{"compound": "willemite-II Si₃N₄", "system": "+3% isotropic strain within the (001) plane", "method": "DFT-PBEsol", "strain energy [meV atom⁻¹]": 19.41, "mean in-plane stress σ_∥ (positive = tensile) [GPa]": 10.88}
{"compound": "In₄NPAs₂", "space_group": "Pm", "system": "-1.2% uniaxial deformation along [010]", "method": "PET-OMAD-S (machine-learned potential)", "strain energy [meV atom⁻¹]": 0.920, "applied uniaxial stress (σ > 0 for tension) [GPa]": -1.042}
{"compound": "pre-perovskite PbTiO3", "space_group": "I4/m", "system": "-0.75% biaxial strain in the (001) plane", "method": "PET-MAD-S 1.6 (machine-learned potential)", "strain energy [meV atom⁻¹]": 0.508, "mean in-plane stress σ_∥ (positive = tensile) [GPa]": -0.752}
{"compound": "GeScBiTe4", "space_group": "I-4m2", "system": "+3% uniaxial strain along [001], other dimensions held", "method": "DFT-PBEsol", "strain energy [meV atom⁻¹]": 8.550, "applied uniaxial stress (σ > 0 for tension) [GPa]": 2.772}
{"compound": "AlGaIn₂O₆", "space_group": "R3", "system": "+2.4% biaxial strain in (0001), no Poisson relaxation", "method": "DFT-PBE", "strain energy [meV atom⁻¹]": 16.82, "mean in-plane stress σ_∥ (positive = tensile) [GPa]": 9.998}
{"compound": "nitratine (NaNO₃)", "space_group": "R3̄c", "system": "+1.5% isotropic strain within the (0001) plane", "method": "SevenNet-l3i5+D3(BJ) (machine-learned potential)", "strain energy [meV atom⁻¹]": 1.081, "mean in-plane stress σ_∥ (positive = tensile) [GPa]": 0.921}
{"compound": "HfTi3Si4", "space_group": "Pmmm", "system": "+0.5% biaxial strain in the (010) plane", "method": "PET-MAD-S 1.6 (machine-learned potential)", "strain energy [meV atom⁻¹]": 0.400, "mean in-plane stress σ_∥ (positive = tensile) [GPa]": 0.833}
{"compound": "AlAuSe₂", "system": "2D form, +3% in-plane biaxial strain", "method": "rSCAN", "strain energy [meV atom⁻¹]": 12.16, "mean normal membrane stress (tension positive) [N/m]": 1.433}
{"compound": "TiZrBa₂O₆", "space_group": "Amm2", "system": "-0.5% uniaxial deformation along [100]", "method": "PET-MAD-S 1.6 (machine-learned potential)", "strain energy [meV atom⁻¹]": 0.282, "applied uniaxial stress (σ > 0 for tension) [GPa]": -1.236}
{"compound": "zincblende AlN", "system": "+2.4% [111] uniaxial strain, lateral dimensions fixed", "method": "DFT-PBEsol", "strain energy [meV atom⁻¹]": 7.991, "applied uniaxial stress (σ > 0 for tension) [GPa]": 10.21}
{"compound": "BaSrTi2O6", "space_group": "Cm", "system": "+1.8% shear strain between [100] and [010]", "method": "rigid-ion Morse (force field)", "remark": "doubtful", "strain energy [meV atom⁻¹]": 0.680, "shear stress τ [GPa]": 0.972}
{"compound": "SiO₂", "space_group": "I4₁/amd", "system": "+4.5% isotropic strain within the (100) plane", "method": "non-SCC DFTB (tight binding)", "strain energy [meV atom⁻¹]": 53.07, "mean in-plane stress σ_∥ (positive = tensile) [GPa]": 21.11}